Computed values

GGA-PBE gives Hf4MoPd in P4/mmm a net spin moment of 0.00 μB/atom.

r²SCAN+rVV10 predicts that Au2O4S in I4_1/a has a net spin moment of 0.00 μB/atom.

r²SCAN+D3 gives BaCl3Ga3S in Pm-3m a net spin moment of 0.00 μB/atom.

r²SCAN+rVV10 gives N4Nd3Th in Pm-3m (remark: 4f moments left out) a net spin moment of 0.00 μB/atom.